Calculated properties

- MgFePt6 (P4/mmm): r2SCAN N(EF) including spin-orbit coupling 0.73 per eV per atom, cohesive energy Ec including the spin-orbit interaction 5.10 eV per atom
- Ca2SnBi6 (No. 12): r2SCAN+rVV10 Im ε_inter at ħω = 0.5 eV 77, Im ε_inter at ħω = 0.75 eV 67, Im ε_inter at ħω = 1 eV 50, Im ε_inter at ħω = 1.25 eV 43, Im ε_inter at ħω = 1.5 eV 38, Im ε_inter at ħω = 2 eV 24